Computed values

Q: What does r2SCAN give for trigonal Pb$_2$(BO$_3$)I (space group P321)?
A: The density is 6.24 g/cm^3, the formation energy ΔE$_{cp}$ relative to the most competing phases is -33 meV/atom and the energy of cohesion is 4.80 eV/atom.

Task: estimate the r2SCAN result for tetragonal EuPd$_2$Au (space group P4/mmm).
Answer: density 12.53 g/cm^3, formation energy ΔE$_{cp}$ relative to the most competing phases 45 meV/atom, energy of cohesion 4.09 eV/atom and DOS at the Fermi level 1.20 per eV per atom